formula  space group  functional  result
MnRhIrPt  Pmmm  r2SCAN  bulk modulus 245 GPa
Na5Sm4Si4O16F  I-4  r2SCAN  electron DOS effective mass 0.52 mₑ; conduction band effective density of states N_c at room temperature 9.4e+18 cm⁻³; ΔE to next CB 1.00 eV; hole mass 11 mₑ; hole density-of-states effective mass 12 mₑ; valence band effective density of states N_v at room temperature 1.1e+21 cm⁻³
Sc₂AlF₉  P3̄m1  r2SCAN  EFG tensor eigenvalue V_zz for Sc -0.32 ×10²¹ V/m²; asymmetry parameter η of the Sc EFG tensor 0.00; absolute value of eQV_zz/h at the scandium nucleus 1.72 MHz; Sc NQR frequency ν_NQR (highest line) 0.369 MHz; EFG tensor eigenvalue V_zz for Al 0.122 ×10²¹ V/m²; asymmetry parameter η of the Al EFG tensor 0.00
K₂GaAlTe₄  I4̄  r²SCAN+rVV10  Al–Te nearest-neighbor distance 2.61 angstrom; Ga–Te nearest-neighbor distance 2.62 angstrom; K–Te nearest-neighbor distance 3.45 angstrom